First-principles data

Within r2SCAN+rVV10, Tl2PbHgSe4 [#23] is found to have a heat of formation of -0.34 eV per atom.